Task: estimate the PBEsol result for the Cu impurity on the (111) surface of cubic aluminium [Fm-3m] (Cu dopant occupying a surface Al lattice site in the middle of the terrace, one dopant per 8.5 Å step length, non-reconstructed (332) vicinal slab, 13.1 Å terraces, close-packed B-step with a triangular microfacet).
Answer: height relative to the unrelaxed terrace -0.30 Å and minimum Cu-Al distance 2.61 Å

Task: estimate the PBEsol result for an atomic Br adsorbate on the (0001)-oriented surface of hexagonal elemental ruthenium [P6<sub>3</sub>/mmc] (close-packed A step (square-faceted riser), non-reconstructed (01-19) vicinal with terraces of mean width 10.5 Å bounded alternately by A and B steps, Br midway between steps at an hcp hollow site with 3 terrace Ru neighbors, line density 1 Br per 8.1 Å of step).
Answer: height relative to the unrelaxed terrace 1.97 Å and minimum Br-Ru distance 2.54 Å